We ran r²SCAN+rVV10 on a film of Fm-3m KCl(100) on I41/a HfGeO4(001) and found that its work of interfacial separation is 0.281 J/m², its shortest interatomic distance across the interface is 2.75 angstrom and its potential step due to the interface dipole is -1.01 eV.

When a film of Fm-3m CaO(100) on Pm-3m SrTiO3(100) is calculated with r²SCAN+rVV10, the work of interfacial separation is 1.27 J/m², the shortest interatomic distance across the interface is 2.14 angstrom and the potential step due to the interface dipole is -2.45 eV.